Computed values

Within r2SCAN+D3(BJ)-ATM, a neutral vanadium-on-silver antisite in Ag<sub>3</sub>VSe<sub>4</sub> (space group P-43m) (32-atom supercell, referenced to the pure elements) is found to have a defect formation enthalpy ΔH<sub>f</sub> of -1.1 eV.
A neutral Hg vacancy (site 1 of 2) in MgCd2Hg2Te5 (space group Cm) (30-atom cell, from the pure elements) was studied in OFR2 (remark: doubtful: it includes the strain energy of another functional's geometry), where its defect formation enthalpy ΔH<sub>f</sub> equals 2.1 eV.
A neutral cobalt-on-tellurium antisite in La<sub>6</sub>CoTe<sub>2</sub> (space group P31m) (27-atom supercell, referenced to the pure elements) was studied in HSE (remark: doubtful: it includes the strain energy of another functional's geometry), where its defect formation enthalpy ΔH<sub>f</sub> equals 5.6 eV.
A neutral gallium vacancy (site 2 of 4) in InGa<sub>4</sub>BP<sub>6</sub> (space group P1) (24-atom supercell, referenced to the pure elements) was studied in r²SCAN (remark: doubtful), where its defect formation enthalpy ΔH<sub>f</sub> equals 4.1 eV.
Within OFR2, a neutral nitrogen vacancy (next to 4 W) in ordered TaW<sub>1.5</sub>Mo<sub>0.5</sub>N<sub>3</sub> (space group P3m1) (48-atom supercell, referenced to the pure elements) (remark: doubtful: it includes the strain energy of another functional's geometry) is found to have a defect formation enthalpy ΔH<sub>f</sub> of 1.2 eV.
Within r2SCAN+D4, neutral interstitial fluorine in RbLiSiF<sub>6</sub> (space group P312) (27-atom supercell, referenced to the pure elements) is found to have a defect formation enthalpy ΔH<sub>f</sub> of 0.6 eV.
A neutral strontium vacancy in Sr<sub>2</sub>Ir<sub>4</sub>ZnSn<sub>3</sub> (space group P-4m2) (30-atom supercell, referenced to the pure elements) was studied in r²SCAN, where its defect formation enthalpy ΔH<sub>f</sub> equals 3.8 eV.
Within SG4, a neutral palladium-on-tin antisite in Pd<sub>2</sub>AgSn (space group P4/mmm) (32-atom supercell, referenced to the pure elements) (remark: doubtful: it includes the strain energy of another functional's geometry) is found to have a defect formation enthalpy ΔH<sub>f</sub> of 0.7 eV.
A neutral nickel-on-iridium antisite in NbIrNi<sub>4</sub> (space group F-43m) (24-atom supercell, referenced to the pure elements) was studied in AM05 (remark: doubtful: it includes the strain energy of another functional's geometry), where its defect formation enthalpy ΔH<sub>f</sub> equals 0.6 eV.
Within PET-OMAD-S (machine-learned potential), a neutral Ga-on-In antisite in InGa3Se4 (space group Pmm2) (32-atom cell, from the pure elements) (remark: doubtful: it includes the strain energy of another functional's geometry) is found to have a defect formation enthalpy ΔH<sub>f</sub> of -0.1 eV.
Neutral interstitial barium in BaB<sub>6</sub> (space group Pm-3m) (Ba-rich environment, 56 atoms per supercell) was studied in r²SCAN, where its defect formation enthalpy ΔH<sub>f</sub> equals 9.9 eV.
Within mBEEF, a neutral zirconium-on-platinum antisite in Zr<sub>2</sub>PtGa<sub>3</sub> (space group P6<sub>3</sub>/mmc) (36-atom supercell, referenced to the pure elements) (remark: doubtful: it includes the strain energy of another functional's geometry) is found to have a defect formation enthalpy ΔH<sub>f</sub> of 2.4 eV.
Neutral interstitial zinc in Ba<sub>2</sub>Pt<sub>3</sub>Zn<sub>6</sub> (space group P31m) (33-atom supercell, referenced to the pure elements) was studied in GGA-PBEsol, where its defect formation enthalpy ΔH<sub>f</sub> equals -0.1 eV.
A neutral sulfur vacancy in a sheet of HfSSe (36-atom supercell, referenced to the pure elements) was studied in DFT-LDA (remark: doubtful: it includes the strain energy of another functional's geometry), where its defect formation enthalpy ΔH<sub>f</sub> equals 3.7 eV.
A neutral Te interstitial in Sb6SSe3Te5 (space group P1) (30-atom cell, from the pure elements) was studied in optB86b-vdW (remark: doubtful: it includes the strain energy of another functional's geometry), where its defect formation enthalpy ΔH<sub>f</sub> equals 1.6 eV.
Neutral interstitial niobium in HfNbInC (space group P-3m1) (32-atom supercell, referenced to the pure elements) was studied in r2SCAN+SOC (remark: doubtful: it includes the strain energy of another functional's geometry), where its defect formation enthalpy ΔH<sub>f</sub> equals 5.2 eV.
A neutral platinum vacancy (5-fold site) in Sr<sub>2</sub>Pt<sub>3</sub>InGe<sub>4</sub> (space group P-4m2) (30-atom supercell, referenced to the pure elements) was studied in PET-OMAD-S (machine-learned potential), where its defect formation enthalpy ΔH<sub>f</sub> equals 2.1 eV.
A neutral indium vacancy in Zr<sub>6</sub>MnIn<sub>2</sub> (space group P-62m) (27-atom supercell, referenced to the pure elements) was studied in r2SCAN+rVV10, where its defect formation enthalpy ΔH<sub>f</sub> equals 3.1 eV.
Within GGA-PBEsol, a neutral Zn vacancy (site 2 of 2) in Ti12AgZn3 (space group P4/mmm) (32-atom cell, from the pure elements) is found to have a defect formation enthalpy ΔH<sub>f</sub> of 3.3 eV.
A neutral zirconium vacancy (site 2 of 2) in Zr<sub>6</sub>C<sub>3</sub>O<sub>2</sub> (space group C2/m) (33-atom supercell, referenced to the pure elements) was studied in TM (remark: doubtful: it includes the strain energy of another functional's geometry), where its defect formation enthalpy ΔH<sub>f</sub> equals 4.5 eV.
Within r²SCAN, a neutral Li interstitial in Cd5ZnS5Se (space group Cm) (36-atom cell, from the pure elements) (remark: doubtful) is found to have a defect formation enthalpy ΔH<sub>f</sub> of 0.3 eV.
A neutral Ca vacancy in CaVB4 (space group P6/mmm) (24-atom cell, from the pure elements) was studied in GGA-PBEsol, where its defect formation enthalpy ΔH<sub>f</sub> equals 1.5 eV.
Within r²SCAN, a neutral Ru-on-Fe antisite (next to 4 Fe and 4 Ru) in RuFe2Ga (space group F-43m) (32-atom cell, from the pure elements) is found to have a defect formation enthalpy ΔH<sub>f</sub> of 0.9 eV.
A neutral magnesium vacancy (next to 4 Mg and 12 Zn) in CaMg<sub>3</sub>Zn<sub>8</sub> (space group Cm) (36-atom supercell, referenced to the pure elements) was studied in DFT-LDA (remark: doubtful: it includes the strain energy of another functional's geometry), where its defect formation enthalpy ΔH<sub>f</sub> equals 1.1 eV.